DFT-HSE06 run on m-hafnium dioxide, H_i-F_i pair, charge -1, spin 1/2, about C1 symmetry, nucleus: Hf with 7 O at 2.08 to 2.27 Å and 1 H at 2.42 Å, with the most spin (remark: hardly checked against measurements for such a metal; this charge is never the stable one; the orbital term is left out, and may be large; the isotropic part lacks core polarization) finished: ¹⁷⁷Hf HFC principal value Aii (lowest in magnitude) = -7.59 MHz, principal component of A(¹⁷⁷Hf) with the second-largest magnitude = -21.8 MHz, ¹⁷⁷Hf principal hyperfine coupling constant (largest in magnitude) = -31.3 MHz